| Crystal | Symmetry | Case | Functional | Remark | Result |
|---|---|---|---|---|---|
| (NH2 + H)/Si(100)-(2×1) (one pair per dimer, all NH2 on one side of the row) | - | O atom (in CO2; bonded to C, and to Si of the surface) of reacted CO2 (inserted into a surface Si-Si bond), surface concentration Γ = 0.85 nm⁻² | PBEsol ΔSCF on r²SCAN+rVV10 geometries | other products may be lower | O 1s BE (vs. E_vac of the adsorbate-free surface, one-point calibration to experiment) 536.28 eV |
| oxidative addition reaction IrH(PF3)3 + CH3CH2I → IrH(C2H5)I(PF3)3 in the gas phase | - | - | transition-state theory with Eckart tunneling on r²SCAN-D4//ωB97X-D3(BJ) | the same calculation in ωB97M-V missed its lab check on rates; may be far slower at low pressure; backside and radical paths weren't searched | log10 of the high-pressure-limit rate constant (cm³ molecule⁻¹ s⁻¹) at 100 °C -24.2; log10 of the high-pressure-limit rate constant (cm³ molecule⁻¹ s⁻¹) at 200 °C -22.5; log10 of the high-pressure-limit rate constant (cm³ molecule⁻¹ s⁻¹) at 300 °C -21.4; log10 of the high-pressure-limit rate constant (cm³ molecule⁻¹ s⁻¹) at 400 °C -20.6 |
| clean W(110) surface | - | band of the symmetric W-C stretch of C bonded to O and three W (mixed with the skeletal bend at C bonded to O and three W; one mode per cell) at the reacting site after the step Ru(dmbd)(CO)3 → Ru(dmbd)(CO)2* + CO* (dmbd = 2,3-dimethylbutadiene), supercell cross-section 1.1 nm² | r²SCAN+rVV10 | not checked against measurements; the product may have lower forms | absolute IR intensity A per cell (E-field perpendicular to the surface) 0.3 km/mol |
| a-InGaO (In:Ga = 1:5) | - | 13 non-hydroxyl O atoms (those within 4 Å of the defect) at interstitial H (charge -1; as a hydroxyl; nearest metals Ga at 2.6 Å, Ga at 2.6 Å, Ga at 2.8 Å, Ga at 2.8 Å and In at 3.0 Å) | r2SCAN meta-GGA | not checked against measurements; a learned potential made the glass; the structure isn't a minimum in HSE06; metals trap two of the electrons, and in HSE06 such forms are almost never as stable as charge +1; includes a lasting rearrangement of the glass; without the cell's charged background, about 0.2 eV higher per unit of positive charge | mean O 1s ΔBE (initial state, same atoms, defective minus defect-free) 0.15 eV |
| a-GaZnO (Ga:Zn = 2:1) | - | Zn atom (bonded to 5 O at 1.96 to 2.23 Å), undefected host, quenched structure no. 3 | r2SCAN meta-GGA | such values missed their lab check; a learned potential made the glass | electric quadrupole interaction constant C_Q(⁶⁷Zn) 23.4 MHz; quadrupolar asymmetry 0.62 |
| a-InZnO (In:Zn = 1:2) | - | metal with a share of the trapped electrons at an O vacancy (charge 0) | r2SCAN meta-GGA | such values missed their lab check, which had only other elements; a learned potential made the glass; some sites may ionize in a larger cell; some sites aren't minima in HSE06; some sites include a lasting rearrangement of the glass | ¹¹⁵In NMR quadrupolar coupling magnitude abs(C_Q), averaged over 21 In sites 232 MHz; minimum magnitude of the ¹¹⁵In quadrupolar coupling constant C_Q over 21 In sites 48 MHz; ¹¹⁵In C_Q magnitude (max. of 21 In sites) 459 MHz; 1σ dispersion in the magnitude of C_Q (e²qQ/h) for ¹¹⁵In over 21 indium sites 105 MHz; site-averaged magnitude of C_Q for ¹¹⁵In coordinated to 3 O (6 sites) 298 MHz; site-averaged magnitude of C_Q for ¹¹⁵In coordinated to 4 O (10 sites) 237 MHz |
| MgO | - | As_i, charge state -1 | DFT (PBEsol) | - | nearest-neighbor As–O distance 1.80 Å; As–O stretching force constant for the nearest O atom 24.6 eV/Å²; As–Mg distance to the 3 nearest Mg neighbors 2.24 Å; As–Mg bond-stretching force constant (3 nearest Mg neighbours) 14.2 eV/Å² |
| the reaction Ni(Cp)* → Ni* + (Cp)* on Ni/Si-terminated NiSi(111) precovered with 10.4 O per nm² | - | 1.16 nm² cell | RPBE//rev-vdW-DF2 | the layer has a lower arrangement that the search missed; the saddle has no imaginary mode on a rigid slab; the surface itself rearranges; counts from the reactant's rearranged layer; the top may be too high, as its layer is in a higher form than the reactant's; the search may have missed a lower arrangement of the layer; may include a further rebuilding of the surface | transition-state destabilization relative to the clean surface, both energies referenced to the gas (positive = less stable) 0.26 eV |
| zinc-blende InP | F-43m | Se on P's site next to a vacancy of In, in its lowest form at each charge | r2SCAN meta-GGA | - | relaxation volume for q = -2, EF at the VBM -15.7 Å³; V_rel (q = -2, EF = CBM) -43.1 Å³; gradient of formation energy against tensile biaxial strain, (001) plane, charge -2, p-type limit (EF at VBM) 61 meV/%; dE_f/dε (uniaxial stress ∥ [110], tensile ε > 0, q = -2, EF = E_VBM) 30 meV/% |
| reaction Ru(PhEt)* → Ru* + PhEt* on Ru(10-15) | - | PhEt: ethylbenzene | harmonic transition-state theory on rev-vdW-DF2 | this method missed its lab check on barriers; an adsorbate's ring lies on the surface, and has nearly left its metal; the barrier may be too low, as DFT didn't follow the whole path | log10 kf(200 °C) in s⁻¹ 3.4; log10 kf(300 °C) in s⁻¹ 5.0; log10 kf(400 °C) in s⁻¹ 6.2 |
| low quartz (SiO2) | - | nearest-neighbor Zr_Si–Zr_Si pair, charge -1, spin 1/2, about C1 symmetry, nucleus: Zr with 4 O at 1.97 to 1.99 Å, part of the defect and with the most spin | DD-PBE0 on HSE06 geometries | hardly checked against measurements for such a metal; a lower, rearranged state exists; the orbital term is left out, and may be large; the isotropic part lacks core polarization | Zr-91 spin-dipolar hyperfine constant A_dip (A∥ = A_iso + 2A_dip) -12.4 MHz |
| H2PO4⁻-induced splitting of Si(OSiH3)(OH)2-OH (SiO2 model cluster) at its Si–O bond under aqueous conditions | - | 3 additional explicit water molecules, 1 M etchant, associative mechanism | LC-ωPBE-D3(BJ)/SMD//B3LYP-D4 | this method missed its lab check; the change with temperature is unreliable | log10 of the Eyring rate constant per bond (s⁻¹) at 80 °C and 1 M etchant 4.0; log10 of the Eyring rate constant per bond (s⁻¹) at 160 °C and 1 M etchant 3.8 |
| a-HfO2 (6.7 OH/nm²) | - | band of the O-H stretch of hydrogen-bonded OH bonded to two Hf (one mode per cell) at the reacting site after the step O-H* + SiMe3(NMe2) → O-SiMe3* + HNMe2, supercell cross-section 1.2 nm² | DFT (PBEsol) | not checked against measurements; one small patch, and a learned potential made the glass; the product may have lower forms; rough, from few k-points | in-plane IR intensity per cell (x + y) 1600 km/mol |
| a-GaZnO (Ga:Zn = 1:2) | - | O atom (bonded to 1 Ga and 3 Zn; 3.79 Å from the defect) at interstitial H (charge -1; as a hydroxyl; nearest metals Zn at 2.3 Å, Zn at 2.4 Å, Zn at 2.6 Å, Zn at 2.7 Å and Ga at 3.0 Å) | r2SCAN meta-GGA | not checked against measurements; a learned potential made the glass; metals trap two of the electrons, and in HSE06 such forms are almost never as stable as charge +1; includes a lasting rearrangement of the glass; without the cell's charged background, about 0.2 eV higher per unit of positive charge; with the core hole its sign may differ | initial-state O 1s core-level shift (CLS) from the mean O binding energy in the defect-free film -0.16 eV; initial-state contribution to the O 1s binding energy shift, referenced to the same atom with no defect present 0.21 eV |
| Si2N2O | Cmc21 | Fe on Si's site, net spin 3 μB at charge +1 and 4 μB at charge 0 | HISS | the spin is unsure; such values missed their lab check | photon energy of vertical emission on electron capture at charge +1, if radiative 5.81 eV; vertical photoionisation energy for hole release from charge state +1 1.62 eV |
| surface-bound AlH2I on aluminum-terminated NiAl(100) | - | - | rev-vdW-DF2 | this method missed its lab check on binding energies | harmonic free energy of adsorption at 10 Pa and 200 °C -1.51 eV; harmonic free energy of adsorption at 10 Pa and 300 °C -1.24 eV; harmonic free energy of adsorption at 10 Pa and 400 °C -0.97 eV |
| anatase TiO2 | - | K diffusing interstitially, path: the lowest for long-range travel, charge +1 | HSE06 hybrid DFT | not checked against measurements | migration energy 0.78 eV; migration volume (positive if pressure raises the barrier) 2.8 Å³; ∂Em/∂ε_biax in the (001) plane, tensile strain positive -106 meV/%; (∂Em/∂ε)_min over orientations, uniaxial stress along [100], tension positive -221 meV/%; max. dE_m/dε over orientations (uniaxial stress ∥ [100], tensile ε > 0) 137 meV/% |
| gaseous SbMe2(OSiMe3)⁺ | - | doublet, cation of: dimethyl(trimethylsiloxo)antimony | ωB97X-D3(BJ) | - | net Hirshfeld charge on the Sb atom 0.75 e; Hirshfeld charge per methyl ligand 0.11 e; sum of Hirshfeld atomic charges over the OSi(CH3)3 ligand 0.02 e; Hirshfeld spin density on Sb 0.59; Hirshfeld Nα − Nβ for each methyl ligand 0.14; Hirshfeld spin population of the OSiMe3 ligand 0.16 |
| short-circuited IrO2(100)/Hf0.5Zr0.5O2(001)/IrO2(100) capacitor with a polar Pca2_1 film and O-terminated electrodes | - | 8 cation planes thick, ordered alloy, rutile IrO2 strained to fit the film, abrupt single-domain model, polarization counted from cubic fluorite, with 1/2 O removed for each outermost cation at its top interface, polarized away from the top interface | PBEsol on r²SCAN+rVV10 geometries | not checked against measurements | through-thickness electric field in the film (positive along P, negative against it) -5.2 MV/cm |
| Nb-doped InGaZnO4 (R3m, 4% of Ga sites, 4.9×10²⁰ cm⁻³) | - | Ga and Zn ordered into separate layers, periodic C1h impurity centers in the neutral charge state, lattice vectors from r2SCAN before doping, SOC off | LAK on r²SCAN geometries | not checked against measurements; the Fermi level is uncertain | EF − E_CBM 1.081 eV |
| bare GaAs(110) surface | - | Ga atom (in C4H10Ga; bonded to 2 C, and to 2 As of the surface) of reacted GaEt3 (split into C4H10Ga (on As) and C2H5 (on Ga)), surface concentration Γ = 0.74 nm⁻² | HSE06 ΔSCF on r²SCAN+rVV10 geometries | not checked against measurements; other products may be lower | ΔEB(Ga 2p3/2) referenced to Ga bonded to 3 C in gas-phase Ga(C2H5)3 -0.95 eV |
| a-InGaO (In:Ga = 1:2) | - | O atom (bonded to 2 In and 1 Ga; 3.84 Å from the defect) at interstitial H (charge +1; as a hydroxyl; nearest metals Ga at 2.3 Å, In at 2.6 Å, In at 2.6 Å, Ga at 2.7 Å and Ga at 2.7 Å) | r2SCAN meta-GGA | not checked against measurements; a learned potential made the glass; without the cell's charged background, about 0.2 eV higher per unit of positive charge; with the core hole its sign may differ | initial-state O 1s core-level shift (CLS) from the mean O binding energy in the defect-free film -0.10 eV; initial-state contribution to the O 1s binding energy shift, referenced to the same atom with no defect present 0.00 eV |
| glassy La2Si2O7 | - | reaction La-O + H2 → La-H + H-O of one molecule with one La-O bond, lowest of all such bonds tested | PBE0-D3(BJ) on r²SCAN+rVV10 geometries | the same calculation in r2SCAN+rVV10 missed its lab check on reaction energies; a learned potential made the glass; the search is unsure in glasses with a metal; the attacked bond doesn't fully break | energy change on reaction, starting from the free gas and the gas-free glass (negative when favoured) -0.31 eV |
| β-Si3N4(0001) with surface densities of 6.0 nm⁻² for NH2 and 6.0 nm⁻² for NH | - | band of the C-H stretch of CH bonded to two C (5 modes per cell) at the reacting site after the step N-H* + SiPh(OMe)3 → N-SiPh(OMe)2* + MeOH, supercell cross-section 1.5 nm² | DFT (PBEsol) | not checked against measurements; the product may have lower forms | absolute IR intensity A per cell (E-field perpendicular to the surface) 8.5 km/mol |
| non-crystalline Ga2O3 | - | Ga atom (bonded to 5 O; 3.25 Å from the defect) at interstitial H (charge -1; as H on metal; nearest metals Ga at 1.5 Å, Ga at 2.5 Å, Ga at 2.8 Å, Ga at 3.0 Å and Ga at 3.2 Å) | HSE06 on r²SCAN geometries | such values missed their lab check; a learned potential made the glass; usually not the lowest form at this charge; includes a lasting rearrangement of the glass | ⁷¹Ga C_Q 18.3 MHz |
| glassy SnO2 | - | one triplet O2 molecule, most favorable site in one cell, center to nearest glass atom 2.16 Å before insertion, shortest contact after insertion 2.27 Å for O–O, no thermal motion | r²SCAN+rVV10 | a learned potential made the glass; the search can miss sites where the gas takes an electron or reacts | ω_harm of the guest (highest mode, fixed host) 1470 cm^-1; ω_harm of the guest (2nd highest mode, fixed host) 390 cm^-1; guest harm. vib. freq. (3rd highest, glass fixed) 320 cm^-1; 4th highest harmonic vibrational wavenumber of the guest in the rigid glass 230 cm^-1; 5th highest harmonic vibrational wavenumber of the guest in the rigid glass 170 cm^-1; 6th highest harmonic vibrational wavenumber of the guest in the rigid glass 110 cm^-1 |
| atomic C on the Si-terminated C49-TiSi2(021) surface | - | axes a < c < b, 1.2 C atoms/nm², most stable site | r²SCAN+rVV10 on rescaled rev-vdW-DF2 geometries | the same calculation in rev-vdW-DF2 missed its lab check on pure metals; the real surface would probably be partly covered by its own adatoms | Ead for CH4(g) → C(ad) + 2 H2(g) (Ead < 0 exothermic) 1.39 eV |
| Mo | Im-3m | Pt solute atom at the (110) surface, (5 4 -1) vicinal slab, no reconstruction, steps ∥ [1-11], terraces 11.5 Å across, 1 step-bound Pt adatom/8.1 Å of step | DFT (PBEsol) | - | Δz above the unrelaxed step-edge atoms -0.25 Å; lateral offset from the unrelaxed step edge toward the lower terrace 2.37 Å; closest Pt-Mo contact 2.52 Å |
| Zr | P63/mmc | in shear on (10-10) along [-12-10], other stresses relaxed | r2SCAN meta-GGA | this method missed its lab check | τ_ideal (true shear stress, first peak) 3.04 GPa; τ_ideal/G 0.068 |
| tetragonal PbTiO3 | P4mm | Mg_i | HSE06 hybrid DFT | a lower state may be missing; the host's gap is unsure; this method missed its lab check | charge-state transition level (+/2+) under the CBM 0.44 eV |
| amorphous In-Ga-Zn-O (In:Ga:Zn = 2:1:2) | - | Ga atom (bonded to 4 O at 1.80 to 1.89 Å) (the 3rd highest in coupling of 3 such), undefected host, quenched structure no. 6 | HSE06 on r²SCAN geometries | such values missed their lab check; a learned potential made the glass | ⁷¹Ga C_Q 10.8 MHz |
| the reaction CH3CH2I* → CH2CH2I* + H* on Rh(111) precovered with 1.9 (Cp) per nm² | - | 1.57 nm² cell | harmonic transition-state theory on r²SCAN+rVV10//rev-vdW-DF2 | the same calculation in rev-vdW-DF2 missed its lab check on clean surfaces' barriers; any barrier to entering the layer is left out; only an estimate, as no saddle converged; the slab's lower magnetic state isn't used; further bonds break past the saddle | log10 of the probability of reaction per impinging gas molecule at 300 °C, provided the layer does not block it 0.0 |